Computed values

Pt2 Rh1 Y2 Zn3 Zr1 [Amm2, no. 38] was studied in r2SCAN, where its interband ε2 (0.5 eV) equals 102, its interband ε2 (0.75 eV) equals 61, its interband ε2 (1 eV) equals 42, its interband ε2 (1.25 eV) equals 25, its interband ε2 (1.5 eV) equals 20 and its interband ε2 (2 eV) equals 16.